When Cu (Fm-3m) is calculated with DFT (PBEsol), the stiffness matrix element C44 is 92.64 GPa, the Poisson's ratio (Voigt–Reuss–Hill average) is 0.341, the longitudinal wave speed cL in a polycrystal is 5.130 km/s, the polycrystalline transverse sound velocity is 2.522 km/s and the θD from the mean sound velocity is 375.2 K. Experiment gives it a C44 of 75 GPa (cubic, single crystal, 298 K), a Poisson's ratio of 0.35 (fcc, 293 K), a longitudinal speed of sound of 4.7 km/s (polycrystal, 293 K), a transverse speed of sound of 2310 m/s (fcc, polycrystal) and a Debye temperature of 315 K (3-layer polytype, calorimetric, Debye curve matched to heat capacity at half of 3R).

We ran PET-OMAD-S (machine-learned potential) on hexagonal V3Sc3N8 (P-6) and found that its stiffness matrix element C44 is 22.25 GPa and its Poisson's ratio (Voigt–Reuss–Hill average) is 0.457.

When GaAlP2 (P3m1) is calculated with PET-MAD-S 1.6 (machine-learned potential), the stiffness matrix element C44 is 40.28 GPa.

We ran PET-MAD-S 1.6 (machine-learned potential) on WTiCSi (R3m) and found that its stiffness matrix element C44 is 111.8 GPa, its Poisson's ratio (Voigt–Reuss–Hill average) is 0.294, its longitudinal wave speed cL in a polycrystal is 6.138 km/s, its polycrystalline transverse sound velocity is 3.315 km/s and its θD from the mean sound velocity is 469.9 K.

We ran SevenNet-l3i5 (machine-learned potential) on tetragonal ZrTiPb2O6 (P4/mmm) and found that its stiffness matrix element C44 is 69.07 GPa.

When L12 Co3Ta is calculated with DFT (PBEsol), the stiffness matrix element C44 is 191.8 GPa, the Poisson's ratio (Voigt–Reuss–Hill average) is 0.268, the longitudinal wave speed cL in a polycrystal is 6.079 km/s, the polycrystalline transverse sound velocity is 3.424 km/s and the θD from the mean sound velocity is 501.8 K.

When hexagonal sodium arsenide (Na3As) (P6_3/mmc) is calculated with PET-OMAD-S (machine-learned potential), the stiffness matrix element C44 is 10.24 GPa, the Poisson's ratio (Voigt–Reuss–Hill average) is 0.244, the longitudinal wave speed cL in a polycrystal is 4.135 km/s, the polycrystalline transverse sound velocity is 2.407 km/s and the θD from the mean sound velocity is 272.3 K.

When Nd2Se3 (P-3m1) is calculated with SevenNet-0 (machine-learned potential), the stiffness matrix element C44 is 32.77 GPa, the Poisson's ratio (Voigt–Reuss–Hill average) is 0.378, the longitudinal wave speed cL in a polycrystal is 3.317 km/s, the polycrystalline transverse sound velocity is 1.467 km/s and the θD from the mean sound velocity is 160.7 K.

When trigonal Pb3C2Ge (P3m1) is calculated with PET-OMAD-S (machine-learned potential), the stiffness matrix element C44 is 20.31 GPa.

When cubic tantalum (Ta) (Im-3m) is calculated with DFT (PBE), the stiffness matrix element C44 is 76.38 GPa, the Poisson's ratio (Voigt–Reuss–Hill average) is 0.349, the longitudinal wave speed cL in a polycrystal is 4.141 km/s, the polycrystalline transverse sound velocity is 1.992 km/s and the θD from the mean sound velocity is 253.2 K. As measured, it has a C44 of 82.5 GPa (single crystal, 293 K, adiabatic), a Poisson's ratio of 0.35 (body-centered cubic), a longitudinal speed of sound of 4159 m/s (293 K), a transverse speed of sound of 2.09 km/s and a Debye temperature of 240 K (low-temperature value).

We ran MACE-MPA-0+D3(BJ) (machine-learned potential) on rhombohedral Al2GaInO6 (R3) and found that its stiffness matrix element C44 is 89.84 GPa, its Poisson's ratio (Voigt–Reuss–Hill average) is 0.291, its longitudinal wave speed cL in a polycrystal is 7.793 km/s, its polycrystalline transverse sound velocity is 4.232 km/s and its θD from the mean sound velocity is 655.4 K.

When tetragonal Co7W (P4/mmm) is calculated with SevenNet-l3i5 (machine-learned potential), the stiffness matrix element C44 is 147.5 GPa.

When HfWSe8 (P422) is calculated with MACE-MPA-0 (machine-learned potential), the stiffness matrix element C44 is 23.70 GPa.

When rhombohedral SnZn2GeO6 (R3) is calculated with rigid-ion Morse (force field), the stiffness matrix element C44 is 105.8 GPa, the Poisson's ratio (Voigt–Reuss–Hill average) is 0.279, the longitudinal wave speed cL in a polycrystal is 7.228 km/s, the polycrystalline transverse sound velocity is 4.003 km/s and the θD from the mean sound velocity is 611.9 K.

When Sn2SSe (R-3m) is calculated with MACE-MPA-0 (machine-learned potential), the stiffness matrix element C44 is 32.99 GPa, the Poisson's ratio (Voigt–Reuss–Hill average) is 0.330, the longitudinal wave speed cL in a polycrystal is 3.765 km/s, the polycrystalline transverse sound velocity is 1.897 km/s and the θD from the mean sound velocity is 212.5 K.

We ran PET-MAD-S 1.6 (machine-learned potential) on rhombohedral Nb3Zr2N5 (R-3m) and found that its stiffness matrix element C44 is 160.3 GPa, its Poisson's ratio (Voigt–Reuss–Hill average) is 0.321, its longitudinal wave speed cL in a polycrystal is 6.791 km/s, its polycrystalline transverse sound velocity is 3.491 km/s and its θD from the mean sound velocity is 518.1 K.

When cubic PbLi3 (Fm-3m) is calculated with PBE+D3, the stiffness matrix element C44 is 35.12 GPa and the Poisson's ratio (Voigt–Reuss–Hill average) is 0.230.

When rhombohedral CrMoWN3 (R32) is calculated with SevenNet-l3i5 (machine-learned potential), the stiffness matrix element C44 is 102.1 GPa, the Poisson's ratio (Voigt–Reuss–Hill average) is 0.315, the longitudinal wave speed cL in a polycrystal is 6.782 km/s, the polycrystalline transverse sound velocity is 3.522 km/s and the θD from the mean sound velocity is 550.2 K.

We ran PET-OMat-S (machine-learned potential) on rhombohedral TaLi2SbO6 (R3) and found that its stiffness matrix element C44 is 132.4 GPa, its Poisson's ratio (Voigt–Reuss–Hill average) is 0.197, its longitudinal wave speed cL in a polycrystal is 6.664 km/s, its polycrystalline transverse sound velocity is 4.092 km/s and its θD from the mean sound velocity is 609.5 K.

When iridium (Ir) is calculated with DFT-LDA, the stiffness matrix element C44 is 292.3 GPa. As measured, it has a C44 of 268.82 GPa (single crystal, 298 K).

When rhombohedral In4NPAs2 (R3m) is calculated with PET-MAD-S 1.6 (machine-learned potential), the stiffness matrix element C44 is 25.37 GPa, the Poisson's ratio (Voigt–Reuss–Hill average) is 0.319, the theoretical Vickers hardness (Hv, empirical model) is 4.296 GPa, the longitudinal wave speed cL in a polycrystal is 4.373 km/s, the polycrystalline transverse sound velocity is 2.253 km/s and the θD from the mean sound velocity is 259.6 K.

We ran PET-OMat-S (machine-learned potential) on rhombohedral Ni3MgO4 (R-3m) and found that its stiffness matrix element C44 is 97.74 GPa, its Poisson's ratio (Voigt–Reuss–Hill average) is 0.269, its longitudinal wave speed cL in a polycrystal is 7.097 km/s, its polycrystalline transverse sound velocity is 3.987 km/s and its θD from the mean sound velocity is 624.2 K.

When HfV2TaN4 (P3m1) is calculated with PET-OMAD-S (machine-learned potential), the stiffness matrix element C44 is 131.7 GPa, the Poisson's ratio (Voigt–Reuss–Hill average) is 0.275, the longitudinal wave speed cL in a polycrystal is 6.709 km/s, the polycrystalline transverse sound velocity is 3.738 km/s and the θD from the mean sound velocity is 582.3 K.

We ran PBE+D3(BJ) on SbTe (P-3m1) and found that its stiffness matrix element C44 is 46.39 GPa.

We ran WC on NaCl-type scandium monosulfide and found that its stiffness matrix element C44 is 36.71 GPa, its Poisson's ratio (Voigt–Reuss–Hill average) is 0.274, its longitudinal wave speed cL in a polycrystal is 7.250 km/s, its polycrystalline transverse sound velocity is 4.043 km/s and its θD from the mean sound velocity is 520.2 K.

When WC-type vanadium nitride is calculated with WC, the stiffness matrix element C44 is 288.0 GPa.

We ran PET-MAD-S 1.6+D3(BJ) (machine-learned potential) on trigonal AlScYN3 (P3m1) and found that its stiffness matrix element C44 is 136.8 GPa.

When Pt (Fm-3m) is calculated with DFT (PBE), the stiffness matrix element C44 is 66.58 GPa. In experiments on Pt (Fm-3m), the C44 is 76.5 GPa (single crystal, 300 K).

We ran MACE-MPA-0 (machine-learned potential) on tetragonal Ga3PAs2 (I-4m2) and found that its stiffness matrix element C44 is 49.73 GPa, its Poisson's ratio (Voigt–Reuss–Hill average) is 0.272, its theoretical Vickers hardness (Hv, empirical model) is 5.802 GPa, its longitudinal wave speed cL in a polycrystal is 5.075 km/s, its polycrystalline transverse sound velocity is 2.841 km/s and its θD from the mean sound velocity is 332.6 K.

We ran PET-OMat-S (machine-learned potential) on Hf2Ti2NbN5 (I4mm) and found that its stiffness matrix element C44 is 85.22 GPa, its Poisson's ratio (Voigt–Reuss–Hill average) is 0.291, its longitudinal wave speed cL in a polycrystal is 6.753 km/s, its polycrystalline transverse sound velocity is 3.664 km/s and its θD from the mean sound velocity is 549.9 K.

We ran DFT (PBEsol) on rhombohedral Cd2AsCl (R3m) (remark: doubtful) and found that its stiffness matrix element C44 is 5.69 GPa, its Poisson's ratio (Voigt–Reuss–Hill average) is 0.364, its longitudinal wave speed cL in a polycrystal is 3.093 km/s, its polycrystalline transverse sound velocity is 1.431 km/s and its θD from the mean sound velocity is 156.9 K.

When tetragonal NiCoBa2Se4 (P4mm) is calculated with SevenNet-l3i5 (machine-learned potential), the stiffness matrix element C44 is 8.79 GPa, the Poisson's ratio (Voigt–Reuss–Hill average) is 0.345, the longitudinal wave speed cL in a polycrystal is 3.405 km/s, the polycrystalline transverse sound velocity is 1.657 km/s and the θD from the mean sound velocity is 190.3 K.